Simulation summary

bare Rh(111), surface Rh atom (bonded to 9 Rh, and to N and Hf of the adsorbate; 0.3 Å above the adsorbate-free surface's top heavy atom; one of 2 alike) beside intact adsorbed HfCp(NMe2)3, coverage 1.01 per nm² | RPBE ΔSCF on r2SCAN+rVV10 geometries (remark: its lab check passed, but had no case like this; partly dissociated, with a bond stretched by over 18%) | Rh 3d5/2 core-level binding energy (CLBE, Fermi-level reference, aligned to one measured peak): 307.12 eV | rhodium 3d5/2 core-electron binding energy shift (ΔCEBE) from the same level in the substrate: -0.10 eV